exposed (100) plane of delta-phase ZnCl2, ligand transfer Cl* + Sn(acac)2 → acac* + SnCl(acac), which hands acac to a top Zn atom (originally bonded to 4 Cl), lateral cell area of 1.82 nm² by r²SCAN+rVV10 (remark: not checked against measurements; includes a rearrangement after desorption; the product has a lower form) => energy to desorb the gaseous product -0.10 eV
C diffusion along the coherent interface of Rh(111) with Ru(0001), 1:1 lattice match, 0° rotation, strains of -0.6% and -0.6% in Ru by PBEsol (remark: the same calculation in r2SCAN missed its lab check; an idealized interface) => energy change on segregation from the lowest-energy site in bulk Rh (negative if energetically favourable) -0.05 eV
amorphous Ga2O3 (a-Ga2O3), Ga atom (bonded to 4 O; to 5 O without the defect; 3.45 Å from the defect) at interstitial H (charge -1; as a hydroxyl; nearest metals Ga at 2.4 Å, Ga at 2.5 Å, Ga at 2.8 Å, Ga at 3.0 Å and Ga at 3.0 Å) by HSE06 on r²SCAN geometries (remark: such values missed their lab check; a learned potential made the glass; metals trap two of the electrons; includes a lasting rearrangement of the glass) => ⁷¹Ga quadrupolar coupling constant C_Q 22.2 MHz
germanium monovacancy near the interface of SiO2 with the (001) face of germanium, 0.8 Å into the Ge from interface 1, at a site bonded to 2 Ge + 2 O by HSE06 (remark: one site in one model; a metastable level; a nearby site is lower; a lower state of another sort isn't counted; includes a wider rearrangement of the stack; the carrier is trapped on other atoms nearby; not converged with the cell's size; this method missed its lab check) => energy level above the valence band of germanium for a vertical change of charge state from -1 to -2 0.90 eV, lattice relaxation energy following the vertical -1 → -2 transition 0.30 eV, energy level above the valence band of germanium for a vertical change of charge state from -2 to -1 0.24 eV, lattice relaxation energy following the vertical -2 → -1 transition 0.36 eV, ΔQ (-1/-2) 4.5 amu^½ Å
clean monoclinic WO3(001), reaction H2S → SH* + H* (dissociative adsorption), 1.08 nm² slab cell by r²SCAN+rVV10 => TS distance between the H and O atoms that become bonded 1.11 Å, TS distance between the S and W atoms that become bonded 2.63 Å, TS bond length of the H–S bond that is cleaved 1.76 Å, lower bound on the size of the imaginary frequency along the reaction coordinate at the TS 210 1/cm
Bi3SbTe6 [R-3m, #166], O at an interstitial site (O_i), ordered alloy by r²SCAN+rVV10 => Bader charge of the O atom in charge state 0 -1.23 e, Bader charge of the O atom in charge state -2 -1.25 e
the reaction Al(N(CH3)2)(MeCp)* → Al(N(CH3)2)* + (MeCp)* on Al-terminated D023-ZrAl3(110) by rev-vdW-DF2 (remark: this method missed its lab check) => forward barrier Ea,fwd, referenced to the adsorbed reactant 0.61 eV
a 6-layer stack of BN in Ab Bc Ca Ab Ca Bc stacking, sites lettered from the bottom, anions in capitals by rev-vdW-DF2 (remark: not checked against measurements) => VB edge position relative to E_vac on the upper side -5.897 eV, conduction band edge Ec relative to the vacuum level on the upper side -1.945 eV
reaction Al(hfac)Cl2* → Al(hfac)Cl* + Cl* on Al/Cu-terminated η2-CuAl(001) (axes b < c < a), hfac: hexafluoroacetylacetonate by harmonic transition-state theory on RPBE//rev-vdW-DF2 => log10 of the forward rate coefficient in s⁻¹ at 200 °C 12.0, log10 of the forward rate coefficient in s⁻¹ at 300 °C 12.1, log10 of the forward rate coefficient in s⁻¹ at 400 °C 12.2, log₁₀(k_−1/s⁻¹), reverse step, per site with θ = 1 for each reacting adsorbate, T = 300 °C 7.8, log10 of the reaction probability per gas-surface collision at 300 °C 0.0
amorphous Nb2O5, one H2O molecule by r²SCAN+rVV10 (remark: not checked against measurements; a learned potential made the glass; for the intact gas, which may also react with the glass; in some cells one of the path's saddles is unconfirmed, so the barrier may be too low, or a lower path may be missing, or what the saddle joins is unconfirmed, or the barrier is only a lower bound for its path, or counted from a lower form of the glass, or the energy may include a settling of the glass) => activation energy for diffusion, from the most stable site to the top of the easiest path through the glass (median of 5 cells) 1.40 eV, migration energy Em including zero-point energy (highest point of the easiest path across the glass, relative to the most stable site, 5-cell median) 1.40 eV
SiCl4* → SiCl3* + Cl* on Si-terminated C54-TiSi2(111) with preadsorbed C6H6 at 1.7 nm⁻², simulation cell of 1.82 nm² in the surface plane by harmonic transition-state theory on rev-vdW-DF2 (remark: this method missed its lab check on clean surfaces' barriers; may be too fast, as any rise to the separated fragments isn't counted) => log10 of the forward rate coefficient in s⁻¹ at 200 °C 6.9, log10 of the forward rate coefficient in s⁻¹ at 300 °C 7.9, log10 of the forward rate coefficient in s⁻¹ at 400 °C 8.6, log10 of the reactive sticking coefficient at 300 °C, neglecting site blocking by the layer -3.7
wurtzite AlN [P6_3mc, #186], Mo replacing Al (Mo_Al), charge +2, spin 1/2, about Cs symmetry, nucleus: Al with 4 N at 1.86 to 1.94 Å, 3.21 Å from the atom with the most spin, mean of 2 alike by HSE06 (remark: the isotropic part lacks core polarization) => aluminum-27 A-tensor principal value closest to zero 15.9 MHz, principal ²⁷Al hyperfine coupling of second-largest magnitude 16.4 MHz, largest-magnitude principal value of the ²⁷Al hyperfine tensor 21.8 MHz
amorphous gallium zinc oxide with an atomic Ga:Zn ratio of 2:1, O atom (bonded to 3 Ga at 1.81 to 1.94 Å), defect-free quenched configuration #4 by HSE06 on r²SCAN geometries (remark: such values missed their lab check; a learned potential made the glass) => ¹⁷O NMR quadrupolar coupling parameter C_Q 5.96 MHz
amorphous Al2O3 capped with amorphous ZrO2, O atom (bonded to 3 Zr at 2.04 to 2.21 Å; 2.0 Å from the defect's centre; 1.0 Å into the amorphous ZrO2 from the interface) at an O vacancy (charge +1; spin moment 1 μB; 1.8 Å into the amorphous ZrO2 from the interface) in a stack by PBEsol ΔSCF on HSE06 geometries (remark: atoms' shifts narrowly missed their lab check; one small model of the interface) => initial-state (IS) core-level shift ΔEIS of O 1s, with the mean binding energy inside the defect-free amorphous ZrO2 taken as zero 0.44 eV, final-state relaxation component of the oxygen 1s photoemission shift from the average line inside the amorphous ZrO2 before the defect is introduced -0.03 eV
adsorbed layer of CH2CHCH2 on Al-terminated Ni2Al3(10-11), simulation cell of 1.21 nm² in the surface plane by RPBE//rev-vdW-DF2 (remark: not checked against measurements) => ΔEf per adsorbate at 6.6 nm^-2 vs. CH4(g) and H2(g), mean 4.01 eV, ΔEf per adsorbate at 7.4 nm^-2 vs. CH4(g) and H2(g), mean 4.17 eV
non-crystalline ZrSiO4, reaction Si-O + H2 → Si-H + H-O of one molecule with one Si-O bond, for cleavage of one 1.67 Å bond chosen for its low final-state energy, with attack on Si bound to 4 O and the leaving O bridging 1 Si and 2 Zr at 98° and 105° to the cleaved bond by transition-state theory on r²SCAN+rVV10 (remark: not checked against measurements; a learned potential made the glass; no tunnelling or back reaction) => log10(A/s⁻¹) at 25 °C (ZPE term included in A) 11.5, log10(A/s⁻¹) at 400 °C (ZPE term included in A) 11.6, log10(A/s⁻¹) at 900 °C (ZPE term included in A) 11.5
a shorted capacitor of tetragonal (P4mm) BaTiO3 (001) between O-ended IrO2(110) electrodes, 11 cation planes thick, ending in BaO, rutile IrO2 strained to fit the film, single domain, polarity named as it started, planes counted from the interface that the polarization points away from by r²SCAN+rVV10 (remark: not checked against measurements; the film didn't stay uniform, so its phase and any polarization are only the starting ones; an interface reacted) => avg. cation Bader charge, cation plane no. 7 1.56 e, avg. cation Bader charge, cation plane no. 8 2.29 e, avg. cation Bader charge, cation plane no. 9 1.56 e, avg. cation Bader charge, cation plane no. 10 2.25 e, avg. cation Bader charge, cation plane no. 11 1.59 e
In-on-Al substitutional defect near the amorphous Al2O3/amorphous InGa3Zn2O8 heterointerface, 2.3 Å from interface 2 in a-Al2O3, coordinated by 4 O by HSE06 (remark: one site in one model; involves a charge at which the stack's own anions bond to each other; this method missed its lab check; includes rebonding) => ΔQ (+2/0) 12.9 amu^½ Å
surface obtained by adding 7.2 N atoms per nm² to bare Mo(110), recoil ejection of MoN from the surface, whole-group outward normal kick of MoN (shared ligands counted), surface bonds 10 Mo-Mo + 1 Mo-N + 2 N-Mo, Mo depth 1.01 Å below the highest atom, 0.84 nm² cell at 0 K by r2SCAN => mean length of its Mo–Mo bonds with the surface prior to the kick 2.94 Å, pre-kick Mo-N surface-attachment bond length 1.97 Å, mean nitrogen-molybdenum bond length to the surface before the kick 1.98 Å, intragroup Mo-N bond length before the kick 1.94 Å, net Bader charge on the group before the kick -0.37 e, QTAIM charge of the kicked Mo atom prior to the kick 0.72 e
[Ca(C6H6O7)(H2O)5] dissolved in water, dodecahedral, singlet, ligand bound by 1 alcohol OH and 2 carboxyl O, protonated at carboxyl O and coordinated alcohol O; ligand, in any protonation state: citrate by B3LYP-D4/C-PCM with no outer waters => internuclear distance between the most positively charged H and the O bonded to it 0.969 Å, vibrational zero-point energy 648.6 kJ mol⁻¹, coordination number of Ca 8
a-HfO2/ML-MoS2, Hf atom (bonded to 5 O at 1.97 to 2.25 Å and 1 F at 2.07 Å; bonded to the added F; 2.2 Å into the amorphous HfO2 from the interface) at an O vacancy with added F (charge +1; 1.0 Å into the amorphous HfO2 from the interface) in a stack by r²SCAN ΔSCF on HSE06+D3(BJ) geometries (remark: atoms' shifts narrowly missed their lab check; one small model of the interface; the frozen core made Hf's shifts 21% too large in test molecules) => ΔBE (Hf 4f, same atom, with defect minus without) 0.79 eV
amorphous indium gallium oxide with an atomic In:Ga ratio of 1:1, Ga atom (neighbours O at 1.84, 1.88 and 1.92 Å; H at 1.55 Å; nearest metal In at 3.02 Å; 1.55 Å from the defect) at interstitial H (charge -1; as H on metal; nearest metals Ga at 1.5 Å, In at 2.3 Å, Ga at 3.2 Å, In at 3.3 Å and Ga at 3.3 Å) by HSE06 on r²SCAN geometries (remark: such values missed their lab check; a learned potential made the glass; usually not the lowest form at this charge) => ⁷¹Ga quadrupolar coupling constant C_Q -30.3 MHz, electric-field-gradient (EFG) asymmetry η 0.59
reaction SiH3CH3* → CH3* + SiH3* on Ni-terminated δ-Ni2Si(100) (axes b < a < c) precovered with 7.6 CH3 per nm², simulation cell of 1.05 nm² in the surface plane by rev-vdW-DF2 (remark: this method missed its lab check on clean surfaces' barriers; the layer rearranges into a higher form than its reference, and a lower one may exist; the search may have missed a lower arrangement of the layer; only an estimate, as no saddle converged; it binds differently on the clean surface; the clean surface's value is doubtful) => change in apparent activation energy relative to the clean surface, both measured from the gas phase 2.96 eV
bare, unpassivated (110) GaAs, Ti atom (in C6H18N3Ti; bonded to 3 N, and to As of the surface) of the adsorbed product of the step Ti(NMe2)4 → Ti(NMe2)3* + NMe2*, adsorbate coverage of 0.74 per nm² by HSE06 ΔSCF on r²SCAN+rVV10 geometries (remark: not checked against measurements; the product may have lower forms; less sure, as electrons probably drifted into a level that the hole pulls down; less sure for a transition metal in a compound) => core-level Ti 2p3/2 binding-energy shift (relative to Ti bonded to 4 N in gaseous Ti(NMe2)4) 0.17 eV
rutile TiO2, F replacing O (F_O), spin-polarized, total moment 0 μB at charge state +1 and 1 μB at charge state 0 by HSE06 (remark: depends on the cell's size; the host also self-traps holes; from an extrapolated curve; such barriers missed their lab check, and real ones can be far lower) => ΔEb for h⁺ capture (Marcus), initial charge state 0 1.15 eV
monoclinic HfO2, Sc–Si defect pair (Sc_Hf–Si_Hf), charge -2, spin 1/2, about C1 symmetry, nucleus: O with 3 Hf at 2.06 to 2.15 Å, 2.78 Å from the atom with the most spin by HSE06 => ¹⁷O Fermi contact term -28.5 MHz, ¹⁷O dipolar hyperfine coupling T (A∥ = a_iso + 2T) -2.76 MHz, eQV_zz/h at the ¹⁷O nucleus -0.76 MHz, EFG asymmetry (Vxx − Vyy)/Vzz 0.63, ∫(ρ↑ − ρ↓) dV over the atom's Voronoi cell 0.035 electrons, integrated s spin density inside the atomic PAW sphere 0.003 electrons
cubic Y2O3 [Ia-3, #206], Al–vacancy defect pair (Al_Y–V_O), charge -2, C1 symmetry, local vibrational mode: the 2nd highest of 2, mainly a stretch of O-Al by r2SCAN (remark: its lab check passed, but had no case like this; may lie within the host's longitudinal optical band) => harmonic vibrational frequency 636 1/cm
amorphous phase of In-Ga-Zn-O with 1:3:2 cation stoichiometry, Ga atom (bonded to 5 O; 3.15 Å from the defect) at interstitial H (charge -1; as a hydroxyl; nearest metals Zn at 2.7 Å, Ga at 2.7 Å, Ga at 2.9 Å, In at 2.9 Å and Ga at 3.2 Å) by r2SCAN (remark: such values missed their lab check; a learned potential made the glass; metals trap two of the electrons, and in HSE06 such forms are almost never as stable as charge +1) => ⁷¹Ga quadrupolar coupling constant C_Q 12.7 MHz, electric-field-gradient (EFG) asymmetry η 0.45
amorphous phase of In-Ga-Zn-O with 2:2:1 cation stoichiometry, O atom (neighbours Ga at 1.82 Å (which has 4 O), Ga at 2.06 Å (5 O), Zn at 2.06 Å (4 O), In at 2.25 Å (6 O)), sample 7, generated by quenching, no defect introduced, smeared by 1 eV, energy axis anchored to the peak position measured for ZnO by LAK with a full core hole on r²SCAN geometries (remark: not checked against measurements; a learned potential made the glass) => O K-edge absorption cross section at the 1st of 4 peaks 1.10 Mb, oxygen K-edge photoabsorption cross section at peak 2 of 4 0.73 Mb, O K-edge XANES intensity at the top of peak 3 of 4 (as a cross section) 0.59 Mb, O K-edge XAS peak cross-section (peak 4 of 4) 0.50 Mb
InAl3P4 [P-43m], Li on Al's site, an ordered alloy by r2SCAN (remark: the spin is unsure) => unpaired electron count at charge +4 0.0, unpaired electron count at charge 0 2, unpaired electron count at charge -1 1, unpaired electron count at charge -2 0.0, m_loc(Li), q = 0, PAW-sphere projection 0.03 μB
amorphous In-Ga-Zn oxide (In:Ga:Zn = 1:4:1), O atom (bonded to 1 In and 2 Ga; 3.64 Å from the defect) at interstitial H (charge -1; as a hydroxyl; nearest metals Ga at 2.3 Å, Zn at 2.6 Å, Ga at 2.6 Å, In at 2.8 Å and Zn at 2.9 Å) by r2SCAN (remark: such values missed their lab check; a learned potential made the glass; metals trap two of the electrons, and in HSE06 such forms are almost never as stable as charge +1; includes a lasting rearrangement of the glass) => ¹⁷O NMR quadrupolar coupling parameter C_Q 4.46 MHz, electric-field-gradient (EFG) asymmetry η 0.36
diamond(111), with one H on each top C atom, after replacing 4.6 H per nm² by Cl, 0.88 nm² cell by HSE06//r²SCAN+rVV10 (remark: r2SCAN+rVV10 missed its lab check on level shifts) => shift of the vacuum level from the unmodified surface, relative to the potential deep in the slab 1.58 eV